First-principles data

Compound & Theory & Remark & Bond dissociation energy at 0 K [eV] \\
\hline
GeHFCl$_2$ → GeHFCl + Cl (gas phase) & B2GP-PLYP-D3(BJ)//ωB97X-D3(BJ) & not checked against measurements & 4.02 \\